Q: What does r2SCAN+SOC give for p-type transport in Y2Ti2O7 [C2/m]?
A: The thermoelectric power at 600 K and a carrier density of 1e+18 cm⁻³ is 763 μV/K, the thermoelectric power at 600 K and a carrier density of 1e+19 cm⁻³ is 565 μV/K, the thermoelectric power at 600 K and a carrier density of 1e+20 cm⁻³ is 370 μV/K and the thermoelectric power at 600 K and a carrier density of 1e+21 cm⁻³ is 192 μV/K.

Q: What does r2SCAN+SOC give for p-type transport in Hg2CdSe2S [Cmc2_1] (remark: The undoped crystal's own electrons and holes change the coefficient by 10 μV/K or more up to 10¹⁹ per cm³ at 300 K, up to 10¹⁹ at 600 K and up to 10²⁰ at 900 K, and the second set's often at heavier doping and lower temperature too. Those values, of which some even have their sign reversed, hang on the gap, and on giving electrons and holes the same relaxation time. r2SCAN usually makes a gap too narrow. HSE06 gives these bands a gap of 0.54 eV)?
A: The thermoelectric power at 600 K and a carrier density of 1e+18 cm⁻³ is -95 μV/K, the thermoelectric power at 600 K and a carrier density of 1e+19 cm⁻³ is 102 μV/K, the thermoelectric power at 600 K and a carrier density of 1e+20 cm⁻³ is 229 μV/K and the thermoelectric power at 600 K and a carrier density of 1e+21 cm⁻³ is 99 μV/K.

Task: estimate the r2SCAN+SOC result for mobile electrons in Ba2ZnBiAs [P2_1/m] (remark: The undoped crystal's own electrons and holes change the coefficient by 10 μV/K or more up to 10¹⁹ per cm³ at 600 K and up to 10²⁰ at 900 K, and the second set's often at heavier doping and lower temperature too. Those values, of which some even have their sign reversed, hang on the gap, and on giving electrons and holes the same relaxation time. r2SCAN usually makes a gap too narrow. HSE06 gives these bands a gap of 0.57 eV).
Answer: thermoelectric power at 600 K and a carrier density of 1e+18 cm⁻³ -41 μV/K, thermoelectric power at 600 K and a carrier density of 1e+19 cm⁻³ -425 μV/K, thermoelectric power at 600 K and a carrier density of 1e+20 cm⁻³ -266 μV/K and thermoelectric power at 600 K and a carrier density of 1e+21 cm⁻³ -99 μV/K

Q: What does HSE06+SOC give for mobile electrons in 2H-MoS2?
A: The thermoelectric power at 600 K and a carrier density of 1e+18 cm⁻³ is -680 μV/K, the thermoelectric power at 600 K and a carrier density of 1e+19 cm⁻³ is -482 μV/K, the thermoelectric power at 600 K and a carrier density of 1e+20 cm⁻³ is -287 μV/K and the thermoelectric power at 600 K and a carrier density of 1e+21 cm⁻³ is -122 μV/K.

Q: What does HSE06+SOC give for p-type transport in ZnInAlSe4 [I-4]?
A: The thermoelectric power at 600 K and a carrier density of 1e+18 cm⁻³ is 638 μV/K, the thermoelectric power at 600 K and a carrier density of 1e+19 cm⁻³ is 442 μV/K, the thermoelectric power at 600 K and a carrier density of 1e+20 cm⁻³ is 259 μV/K and the thermoelectric power at 600 K and a carrier density of 1e+21 cm⁻³ is 121 μV/K.

Q: What does HSE06+SOC give for p-type transport in Ca3GaAs3 [Pnma]?
A: The thermoelectric power at 600 K and a carrier density of 1e+18 cm⁻³ is 498 μV/K, the thermoelectric power at 600 K and a carrier density of 1e+19 cm⁻³ is 307 μV/K, the thermoelectric power at 600 K and a carrier density of 1e+20 cm⁻³ is 151 μV/K and the thermoelectric power at 600 K and a carrier density of 1e+21 cm⁻³ is 42 μV/K.

Q: What does r2SCAN+SOC give for p-type transport in Mg2V2O7 [C2/c] (remark: The holes are so heavy that they may hop rather than move in bands, which the calculation assumes)?
A: The thermoelectric power at 600 K and a carrier density of 1e+18 cm⁻³ is 813 μV/K, the thermoelectric power at 600 K and a carrier density of 1e+19 cm⁻³ is 614 μV/K, the thermoelectric power at 600 K and a carrier density of 1e+20 cm⁻³ is 416 μV/K and the thermoelectric power at 600 K and a carrier density of 1e+21 cm⁻³ is 221 μV/K.

Task: estimate the r2SCAN+SOC result for holes in Li4Ba3Sn8 [C2/m] (remark: The undoped crystal's own electrons and holes change the coefficient by 10 μV/K or more up to 10²⁰ per cm³ at 300 K, up to 10²¹ at 600 K and up to 10²¹ at 900 K, and the second set's often at heavier doping and lower temperature too. Those values, of which some even have their sign reversed, hang on the overlap, and on giving electrons and holes the same relaxation time. r2SCAN can close a real gap. HSE06 gives these bands no gap).
Answer: thermoelectric power at 600 K and a carrier density of 1e+18 cm⁻³ -45 μV/K, thermoelectric power at 600 K and a carrier density of 1e+19 cm⁻³ -45 μV/K, thermoelectric power at 600 K and a carrier density of 1e+20 cm⁻³ -42 μV/K and thermoelectric power at 600 K and a carrier density of 1e+21 cm⁻³ 38 μV/K

Q: What does r2SCAN+SOC give for electrons in Mg2CoH5 [P4/nmm] (remark: The undoped crystal's own electrons and holes change the coefficient by 10 μV/K or more up to 10¹⁹ per cm³ at 600 K and up to 10²⁰ at 900 K, and the second set's often at heavier doping and lower temperature too. Those values hang on the gap, and on giving electrons and holes the same relaxation time. r2SCAN usually makes a gap too narrow. HSE06 gives these bands a gap of 1.32 eV)?
A: The thermoelectric power at 600 K and a carrier density of 1e+18 cm⁻³ is -261 μV/K, the thermoelectric power at 600 K and a carrier density of 1e+19 cm⁻³ is -361 μV/K, the thermoelectric power at 600 K and a carrier density of 1e+20 cm⁻³ is -214 μV/K and the thermoelectric power at 600 K and a carrier density of 1e+21 cm⁻³ is -69 μV/K.

Q: What does r2SCAN+SOC give for mobile electrons in AuInS [P2_1/c] (remark: The undoped crystal's own electrons and holes change the coefficient by 10 μV/K or more up to 10¹⁸ per cm³ at 900 K, and the second set's often at heavier doping and lower temperature too. Those values hang on the gap, and on giving electrons and holes the same relaxation time. r2SCAN usually makes a gap too narrow. HSE06 gives these bands a gap of 1.37 eV)?
A: The thermoelectric power at 600 K and a carrier density of 1e+18 cm⁻³ is -626 μV/K, the thermoelectric power at 600 K and a carrier density of 1e+19 cm⁻³ is -428 μV/K, the thermoelectric power at 600 K and a carrier density of 1e+20 cm⁻³ is -233 μV/K and the thermoelectric power at 600 K and a carrier density of 1e+21 cm⁻³ is -81 μV/K.

Q: What does r2SCAN+SOC give for electrons in CsNa3Li12Ge4O16 [I4/m]?
A: The thermoelectric power at 600 K and a carrier density of 1e+18 cm⁻³ is -495 μV/K, the thermoelectric power at 600 K and a carrier density of 1e+19 cm⁻³ is -300 μV/K and the thermoelectric power at 600 K and a carrier density of 1e+20 cm⁻³ is -125 μV/K.

Task: estimate the HSE06+SOC result for mobile electrons in Sn3As2Te2S4 [R-3m].
Answer: thermoelectric power at 600 K and a carrier density of 1e+18 cm⁻³ 11 μV/K, thermoelectric power at 600 K and a carrier density of 1e+19 cm⁻³ -161 μV/K and thermoelectric power at 600 K and a carrier density of 1e+20 cm⁻³ -122 μV/K

Task: estimate the r2SCAN+SOC result for p-type transport in SrPdTeO6 [P312].
Answer: thermoelectric power at 600 K and a carrier density of 1e+18 cm⁻³ 773 μV/K, thermoelectric power at 600 K and a carrier density of 1e+19 cm⁻³ 575 μV/K, thermoelectric power at 600 K and a carrier density of 1e+20 cm⁻³ 378 μV/K and thermoelectric power at 600 K and a carrier density of 1e+21 cm⁻³ 192 μV/K

Q: What does r2SCAN+SOC give for mobile electrons in PtP2O6 [Pmna]?
A: The thermoelectric power at 600 K and a carrier density of 1e+18 cm⁻³ is -780 μV/K, the thermoelectric power at 600 K and a carrier density of 1e+19 cm⁻³ is -582 μV/K, the thermoelectric power at 600 K and a carrier density of 1e+20 cm⁻³ is -383 μV/K and the thermoelectric power at 600 K and a carrier density of 1e+21 cm⁻³ is -186 μV/K.

Q: What does r2SCAN+SOC give for electrons in MgHf2O5 [Cmcm]?
A: The thermoelectric power at 600 K and a carrier density of 1e+18 cm⁻³ is -638 μV/K, the thermoelectric power at 600 K and a carrier density of 1e+19 cm⁻³ is -442 μV/K, the thermoelectric power at 600 K and a carrier density of 1e+20 cm⁻³ is -259 μV/K and the thermoelectric power at 600 K and a carrier density of 1e+21 cm⁻³ is -107 μV/K.

Task: estimate the HSE06+SOC result for electrons in ZnSc2S4 [Fd-3m].
Answer: thermoelectric power at 600 K and a carrier density of 1e+18 cm⁻³ -436 μV/K, thermoelectric power at 600 K and a carrier density of 1e+19 cm⁻³ -243 μV/K and thermoelectric power at 600 K and a carrier density of 1e+20 cm⁻³ -89 μV/K